Simulation summary

[DFT-LDA] AlBNAs (No. 187): hole mass (harmonic mean over directions) = 0.147 m_e
[DFT-LDA] MgSnO2 (No. 8) (remark: doubtful): hole mass (harmonic mean over directions) = 1.415 m_e
[GLLB-SC] AlGaCu2Se4 (No. 82), +3% uniaxial strain along [100], other dimensions held: hole mass (harmonic mean over directions) = 0.299 m_e
[rev-vdW-DF2] Pb3Mg2S4Se (No. 44), +1% biaxial strain in the (001) plane: hole mass (harmonic mean over directions) = 0.403 m_e
[GGA-PBE] alpha-GaPO4 (P3121), +2.4% biaxial strain in the (0001) plane, other dimensions held (remark: doubtful): hole mass (harmonic mean over directions) = 5.411 m_e
[GGA-PBEsol] Zr2PbSrS6 (No. 25): hole mass (harmonic mean over directions) = 0.774 m_e
[GGA-PBE] HgZnS2 (Cm): hole mass (harmonic mean over directions) = 0.207 m_e
[rev-vdW-DF2] GeF2 (No. 19): hole mass (harmonic mean over directions) = 2.438 m_e